Calculated properties

wurtzite gallium(III) nitride (P63mc, No. 186), vacancy-P pair (Va_N–P_N), charge -1, atom: Ga with 2 N at 1.99 Å, 1 P at 2.29 Å and 1 Ga at 2.49 Å, 1.7 Å from the defect | DFT (r2SCAN) | QTAIM atomic charge of Ga in the ground state 0.91 e | change in Ga Bader charge relative to the perfect crystal -0.70 e
β-gallium(III) oxide (C2/m, No. 12), Te replacing O, charge 0, on the O site with 3 Ga at 1.84 to 1.94 Å | DFT (r2SCAN) | QTAIM charge of a single Ga atom 2.4 Å away from the defect centre 1.68 e | average partial charge from Bader analysis of 2 gallium atoms 2.5 Å away from the defect center 1.77 e | average partial charge from Bader analysis of 2 oxygen atoms 2.8 Å away from the defect center -1.30 e | average partial charge from Bader analysis of 2 gallium atoms 2.9 Å away from the defect center 1.89 e | average partial charge from Bader analysis of 2 oxygen atoms 2.9 Å away from the defect center -1.31 e | QTAIM charge of a single O atom 3.0 Å away from the defect centre -1.31 e